Computed values

| Crystal | Theory | Remark | Result | experiment |
|---|---|---|---|---|
| tetragonal Mn2Au(110) on a rhombohedral KDyS2(0001) substrate | r2SCAN+rVV10 | this method failed a lab check: work of separation | work of separation 0.35 J/m^2 | - |
| cubic ZnS(110)/cubic GaP(110) heterojunction | r2SCAN+rVV10 | - | valence band lineup (ZnS measured from GaP) -0.89 eV | the interface of ZnS with GaP: valence band offset 0.83 eV (GaP's edge is the higher) |
| rhombohedral RbLuO2(0001) on an orthorhombic AlInN2(100) [wurtzite (11-20)] substrate | r2SCAN+rVV10 | - | work of separation 0.39 J/m^2; shortest film–substrate distance 3.11 Å; dipole-induced potential shift at the interface -2.75 eV | - |
| Ba0.5Pb0.5Sn0.75Ti0.25O3/BaHfxSn1−xO3 (x = 0.5) heterostructure, coherently strained to (001)-oriented Ba0.5Pb0.5Sn0.75Ti0.25O3 | a dielectric-dependent hybrid + spin-orbit coupling | - | valence band lineup (Ba0.5Pb0.5Sn0.75Ti0.25O3 measured from BaHf0.5Sn0.5O3) 0.605 eV; calculated band gap Eg of Ba0.5Pb0.5Sn0.75Ti0.25O3 3.966 eV; calculated band gap Eg of BaHf0.5Sn0.5O3 6.828 eV | - |
| hexagonal Ti2AlN(0001) on a hexagonal ThNi2(10-11) substrate | r2SCAN+rVV10 | - | work of separation 3.92 J/m^2; shortest film–substrate distance 2.48 Å; contact potential difference 1.45 eV | - |
| I4mm Pb2ZrTiO6(110) [perovskite (100)] on P-4m2 InGaP2(001) [zincblende (100)] | r2SCAN+rVV10 | - | shortest film–substrate distance 2.15 Å | - |
| V3Si in contact with InP(001) | DFT-r2SCAN | - | interfacial energy per unit area (γ_int) 0.72 J/m^2 | - |
| monoclinic Ag2SiS3(10-1)/trigonal HfSe2(0001) heterojunction | r2SCAN+rVV10 with HSE06 band edges | - | valence band lineup (Ag2SiS3 measured from HfSe2) -0.25 eV; conduction band lineup (Ag2SiS3 measured from HfSe2) 1.26 eV | - |